First-principles data

ωB97M(2)//PBE0-D3(BJ) gives the gas-phase reaction AgEt → AgH + C2H4 (remark: not checked against measurements) a one-step enthalpy of the transition state relative to the reactants at 298 K of 221.0 kJ/mol.

ωB97M-V//ωB97X-D3(BJ) predicts that the gas-phase reaction Ru(chd)(CO)2 + Si(CH3)(OSiH3)3 → Ru(Si(OSiH3)3)(CH3)(chd)(CO)2 (second reactant: a molecular model of a methyl; surface modeled: a low-k organosilicate; chd: 1,3-cyclohexadiene) (remark: not checked against measurements) has an activation enthalpy ΔH‡ at 298 K for the singlet pathway from isolated reactants of 29.8 kJ/mol.

ωB97M(2)//PBE0-D3(BJ) predicts that the gas-phase reaction SbEt3 + H2O → SbEt2(OH) + C2H6 (remark: not checked against measurements; the barrier from the reactants' complex may be much higher) has a single-step enthalpy barrier at 298 K from separated reactants of 189.3 kJ/mol.

r2SCAN-D4//PBE0-D3(BJ) gives the gas-phase reaction In(tBu)3 → InH(tBu)2 + Me2C=CH2 (remark: not checked against measurements) a one-step enthalpy of the transition state relative to the reactants at 298 K of 131.6 kJ/mol.

ωB97M-V//ωB97X-D3(BJ) predicts that the gas-phase reaction Ru(tmm)(CO)2 + Si(OH)(CH3)(OSiH3)2 → RuH(OSi(CH3)(OSiH3)2)(tmm)(CO)2 (second reactant: a molecular model of a silanol beside a methyl; surface modeled: a low-k organosilicate; tmm: trimethylenemethane) (remark: not checked against measurements; the saddle lies below the product) has an activation enthalpy ΔH‡ at 298 K for the singlet pathway from isolated reactants of 69.5 kJ/mol.

PBE0-D3(BJ)//ωB97X-D3(BJ) predicts that the formation of SiH2(CH2CH3)(N(CH3)2) and ZnH(C2H5) from SiH3N(CH3)2 and Zn(C2H5)2 by gas-phase ligand exchange (remark: not checked against measurements) has an activation enthalpy ΔH‡ at 298 K for the singlet pathway from isolated reactants of 74.4 kJ/mol.

PW6B95-D3(BJ)//ωB97X-D3(BJ) gives the gas-phase abstraction MoO2(acac)2 + H → MoO2(CH3C(O)CHC(CH2)O)(acac) + H2 (acac: acetylacetonate) (remark: the same calculation in ωB97M-V missed its lab check on activation energies) an enthalpy barrier at 298 K with respect to the free reactants on the doublet potential energy surface of 17.1 kJ/mol.

CCSD(T)//ωB97X-D3(BJ) predicts that the gas-phase formation of SiCl(CH3)3 and H2 from SiH(CH3)3 and HCl by protonolysis (remark: the same calculation in ωB97M-V missed its lab check on activation energies) has an activation enthalpy ΔH‡ at 298 K for the singlet pathway from isolated reactants of 135.3 kJ/mol.